At the DFT-LDA level, Mn substituting for Pd in PdAuIn2 [P4/mmm] (1 in 8) shows a density of states within about 0.4 eV of the Fermi level of 0.326 states/eV per atom, a spin polarisation near the Fermi level of -12.23 %, a net spin moment of the cell of 3.511 μB and a largest spin moment on one atom of 3.405 μB.
According to r2SCAN+D3(BJ)-ATM, Sr3CaIrO6 [R-3c] (remark: doubtful: the cell's symmetry or starting geometry may have kept it from a lower structure) has a theoretical widest gap near the Fermi level of 2.798 eV and a theoretical gap between filled and empty levels of 0.000 eV.
According to PET-OMat-S (machine-learned potential), Al on the Ni site (AlNi) (site 1 of 2) in Ni₃GeS₄ [#121] (1-in-12 replacement) has a substitution energy of -0.95 eV.
At the r2SCAN+D3(BJ) level, a 2D sheet of Ga₃InSe₄ [#10] (N = 2 layers) shows a cleavage energy of 0.27 J/m².